DFT (r2SCAN) gives manganese(II) telluride (MnTe) (#216) a Poisson's ratio ν_H in the Hill approximation of 0.366, a longitudinal wave speed c_L in a polycrystal of 3.566 km/s, a v_t (polycrystal) of 1.640 km/s and an elastic Debye temperature θ_D of 172.4 K. Experiment gives MnTe (P63/mmc) a Debye temperature of 166 K (calorimetric, from heat capacity at 80 to 100 K). Experiment gives MnTe (hexagonal, P63/mmc) a longitudinal speed of sound of 3.32 km/s (306 K, in 40 kOe magnetic field) and a transverse speed of sound of 1.73 km/s (321 K, in 40 kOe magnetic field).
vdW-DF2 gives the point defect Co_Fe^0 (next to 4 Fe, 4 Mn and 4 Ni) in MnFe4CoNi2 (#10) (calculated in a cell of 32 atoms) (remark: doubtful) a DOS within ~0.4 eV of E_F of 1.267 states/eV per atom, a spin polarization ratio near the Fermi energy of -0.70 %, a M_tot per cell of 30.8 μ_B and a maximum spin magnetic moment on a single atom of 2.139 μ_B.
DFT-PBEsol predicts that the (010) surface of LiVTiSe4 (Cm) (3.5 Å film) has a valence band maximum below the vacuum level of 5.29 eV.
HSE12s gives the (100) surface of Sc2O (I41/amd) (10.9 Å film) a workfunction of 2.61 eV.
DFT (LDA) gives the (010) surface of VMo3 (Immm) (6.5 Å film) (remark: doubtful: it includes the strain energy of another functional's geometry) a surface energy per unit area of 3.50 J m⁻².
MACE-MPA-0 (machine-learned potential) gives S substituting for P in BaMnFeP2 (I-4m2) (1 in 10) a substitution energy of -0.04 eV.
DFT (r2SCAN) gives the (110) surface of Hf2Zr2NbN5 (I4mm) (4.5 Å film) an average nearest-neighbor distance ⟨d_NN⟩ of 2.175 Å, a film thickness measured between the outermost atomic centers of 2.606 Å and a minimum interatomic distance of 2.109 Å.
mBEEF gives the point defect Fe_Al in high-temperature hexagonal barium monoaluminate (Fe doping level: 8.33%) a M_tot per cell of 5 μ_B and a maximum spin magnetic moment on a single atom of 4.015 μ_B.